First-principles data

Cu3O2 [R-3m] was studied in r2SCAN, where its B0 equals 56 GPa.

Within PET-OMat-S (machine-learned potential), VFe2Pt2 [C2/m] is found to have a B0 of 154 GPa.

Within PET-OMat-S (machine-learned potential), Y4SiGeS2 [Cmmm] is found to have a B0 of 74 GPa.

Within r2SCAN, RaMgSbH [P3m1] (on the lattice of RaMgAsH) is found to have a B0 of 60 GPa.

SrNbPO2 [P4/mmm] was studied in MACE-MPA-0 (machine-learned potential), where its B0 equals 117 GPa.

Within r2SCAN, WFeIr2 [P4/mmm] (on the lattice of NbFeIr2) (remark: doubtful) is found to have a B0 of 263 GPa.

Within PBEsol, MgHf3Pt2 [P4/mmm] is found to have a B0 of 140 GPa.

Within MACE-MPA-0 (machine-learned potential), ScPbIO6 [P312] (on the lattice of GaPbIO6) is found to have a B0 of 110 GPa.

Within PBEsol, RbMg4Bi3 [P4/mmm] is found to have a B0 of 22 GPa.

ZnPo [P6_3mc] was studied in PBEsol, where its B0 equals 43 GPa.

Ni2GeSi [P2_1] was studied in MACE-MPA-0 (machine-learned potential), where its B0 equals 157 GPa.

Within PET-OMat-S (machine-learned potential), Hf4CoNi3Ge4 [I-42m] is found to have a B0 of 149 GPa.